Task: estimate the CCSD(T)//ωB97X-D3(BJ) result for gaseous SiHFCl (name: chlorofluorosilyl radical) (remark: not checked against measurements).
Answer: IE_v 9.23 eV, EA_vert 1.27 eV and VDE of the anion 2.78 eV

Q: What does ωB97M-V/SMD//B3LYP-D4 give for the Si-H cleavage reaction between F⁻(aq) and the Si(GeH₃)F₂-H cluster model of SiGe (explicit solvation by 3 further H2O, 1 mol dm⁻³ etchant, by an associative mechanism) (remark: this method missed its lab check; no saddle was found, so a constrained structure stands in for it; in ωB97M-V/SMD it lies below a neighboring minimum, so is no barrier from that side)?
A: The G_rel of the 1st TS (forming Si–F bond, 25 °C, zero at separated reactants) is 33.0 kJ mol⁻¹.